Calculated properties

Calculations on a surface O atom (bonded to H and Si, and to Hf of the adsorbate; level with the adsorbate-free surface's top heavy atom) beside the adsorbed product of the step O-Hf(NEtMe)3* + O3 → O-Hf(NEtMe)2(NMeCHMe-OOOH)* (earlier: Hf(NEtMe)4 binds at O-H and loses NEtMe as HNEtMe) on α-cristobalite SiO2(101) with 4.9 single silanols per nm² (coverage 0.61 per nm²) with PBEsol ΔSCF on r2SCAN+rVV10 geometries (remark: its lab check passed, but had no case like this; the product may have lower forms) yield a core-level O 1s binding energy (from the vacuum level of the adsorbate-free surface, calibrated to one measured line) of 538.79 eV and a core-level O 1s binding-energy shift (relative to the substrate's own line) of 0.84 eV. With HSE06 ΔSCF on r2SCAN+rVV10 geometries, we obtain for an O atom (bonded to C) of intact adsorbed tricarbonyl(2,3-dimethylbutadiene)ruthenium on hydroxylated monoclinic HfO2(-111), with 2.3 terminal OH and 2.3 bridging OH per nm² (coverage 0.76 per nm²) (remark: its lab check passed, but had no case like this) a core-level O 1s binding energy (from the vacuum level of the adsorbate-free surface, calibrated to one measured line) of 539.36 eV and a core-level O 1s binding-energy shift (relative to the substrate's own line) of 4.16 eV. Calculations on an O atom (bonded to H and Si, and to Al of the surface) of intact adsorbed SiMe3(OH) on amorphous Al2O3 with 7.2 OH per nm² (coverage 0.90 per nm²) with HSE06 ΔSCF on r2SCAN+rVV10 geometries (remark: its lab check passed, but had no case like this; one small patch, and a learned potential made the glass; the surface is metastable, as it has a lower form) yield a core-level O 1s binding energy (from the vacuum level of the adsorbate-free surface, calibrated to one measured line) of 539.05 eV and a core-level O 1s binding-energy shift (relative to the substrate's own line) of 3.06 eV.